First-principles data

According to DFT-PBEsol, trigonal NiZnInSb (P3m1) (biaxial ε$_∥$ = +0.5%, (0001) plane) has a density of states within about 0.2 eV of the Fermi level of 0.398 states/eV per atom, a mean Fermi velocity of 7.639 10⁵ m/s, an energy relative to the unstrained cell of 0.599 meV/atom and a mean in-plane stress, positive in tension of 0.845 GPa.
At the PET-MAD-S 1.6 (machine-learned potential) level, tetragonal WNbGe$_2$Si$_2$ (P4mm) (remark: without LO-TO splitting) shows a highest zone-center phonon frequency of 347 cm⁻¹.
According to SevenNet-0 (machine-learned potential), orthorhombic Tl$_6$SiGeF$_{14}$ (Cmmm) has a volume of 17.9 Å³ per atom.
According to DFT-PBE, orthorhombic YZnNi$_4$ (Cmmm) has a volume of 14.1 Å³ per atom.
According to DFT-PBEsol, Fe3Si (Pm-3m) has a density of 7.415 g/cm³, a mean distance to the nearest neighbour of 2.493 Å, a lattice constant a of 3.525 Å and a mean distance from the Fe site to its 12 nearest neighbours of 2.493 Å. When Fe3Si (Fm-3m) is measured, the density is 7.191 g/cm³ (single crystal, 293 K).
According to DFT (LDA), a sheet of Ge$_2$Se$_3$S (at the lattice parameters of Sn$_2$Se$_3$S) has an electron affinity of 6.22 eV.
At the DFT-PBEsol level, Heusler MnNi2Sb (Fm-3m) shows a density of states within about 0.2 eV of the Fermi level of 0.547 states/eV per atom, a mean Fermi velocity of 4.563 10⁵ m/s, a spin polarisation near the Fermi level of -9.21 %, an elastic constant C11 of 160.6 GPa, an elastic constant C12 of 163.2 GPa and an elastic constant C44 of 83.69 GPa.
At the PET-OMat-S (machine-learned potential) level, rhombohedral Al4C3 (R-3m) (+1.6% biaxial strain in the (0001) plane) shows an energy relative to the unstrained cell of 7.311 meV/atom and a mean in-plane stress, positive in tension of 6.085 GPa.
At the SevenNet-0+D3(BJ) (machine-learned potential) level, Ga4AlPAs4 (R3m) shows a bulk modulus of 69 GPa.
At the DFT-PBE level, cubic CsKTeCl$_6$ (F$\bar{4}$3m) (biaxial ε$_∥$ = +1.5%, (111) plane) shows a volume of 33.4 Å³ per atom.
According to HSEsol, a sheet of TiS$_2$ (titanium(IV) sulfide) has an ionization potential of 6.03 eV.
According to DFT-PBE, a sheet of WSSe (remark: doubtful) has an electron affinity of 3.94 eV.
According to DFT-PBE, PbSbS2Br (C2/m) (remark: doubtful: it includes the strain energy of another functional's geometry) has a formation energy of -0.51 eV per atom.
At the PBE+D3(BJ) level, tetragonal ZnZrO$_2$Br$_2$ (P4mm) (remark: without LO-TO splitting) shows a highest zone-center phonon frequency of 584 cm⁻¹.
At the DFT-PBEsol level, cubic ZnTe (zinc telluride) (F$\bar{4}$3m) (biaxial ε$_∥$ = +0.5%, (110) plane) shows a density of 5.706 g/cm³, a mean distance to the nearest neighbour of 2.630 Å, a shortest distance from Zn to its first shell of neighbours of 2.630 Å, a longest distance from Zn to its first shell of neighbours of 2.635 Å and a strain normal to the (110) plane of -0.356 %. As measured, unstrained ZnTe (F-43m) has a density of 5.636 g/cm³ (300 K).
At the HSE06@PBE level, a sheet of In$_3$GaSe$_4$ (isotropic in-plane strain of +4%) shows an electron affinity of 4.51 eV.